DFT results

Task: estimate the r²SCAN+rVV10 result for the reaction O-AlMe(OiPr)* + H2O → O-AlMe(OH)* + iPrOH (co-reactant's ligand exchange; following O-H* + AlMe2(OiPr) → O-AlMe(OiPr)* + CH4; the grafted Al is bonded to one O and one OH of the surface) on (101) face of α-cristobalite (SiO2) bearing 4.9 single silanols (≡Si–OH) per square nanometre (1.63 nm² cell) (remark: not checked against measurements; includes a rearrangement of the surface).
Answer: ΔE_ads of the pre-reaction complex (negative when bound) -1.04 eV

Q: What does r²SCAN+rVV10 give for the etch step (*Si)2(*SiH)Si(NH2) + HF(g) → (*Si)(*SiH)SiF(NH2) + *SiH (HF breaking the Si-Si back bond) on slab of Si(100)-(2×1) with one NH2 and one H bonded to every dimer, NH2 lining one side of the row and H the other (1.18 nm² cell) (remark: not checked against measurements)?
A: The ΔE_ads prior to reaction (< 0 when bound) is -0.80 eV, the E(product) − E(separated reactants) is -0.77 eV and the reaction energy E_rxn of product formation at the best site located, referenced to infinitely separated reactants is -0.95 eV.

Q: What does r²SCAN+rVV10 give for the etch step (*N)Si(OH)3 + H2O(g) → *NH + Si(OH)4(g) (H2O breaking the last Si-N back bond, with a neighbouring group of the surface as the proton's relay; once the site has reacted with 2 H2O) on β-phase Si3N4 (0001) surface functionalized with OH at 6.0 groups/nm² and NH at 6.0 groups/nm² (1.50 nm² cell) (remark: not checked against measurements; the reference surface relaxed to a lower form; the surface is metastable, as it has a lower form)?
A: The ΔE_ads prior to reaction (< 0 when bound) is -0.68 eV, the energy of the separated products relative to the separated reactants is 0.27 eV, the ΔE_rxn (separated reactants → separated products, best site found) is -0.04 eV and the ΔE (separated reactants → adsorbed products) is -0.78 eV.

Task: estimate the r²SCAN+rVV10 result for the reaction GeCl2(g) → GeCl2* (addition to dangling bonds; the Ge atom bridges the two sites) at the two atoms of one dimer (bare Ge and bare Ge) on otherwise Cl-covered Ge(001)-2×1 (2.56 nm² cell) (remark: not checked against measurements; one of the step's bonds has already formed).
Answer: adsorption energy of the reactant before it reacts (negative values mean binding) -0.67 eV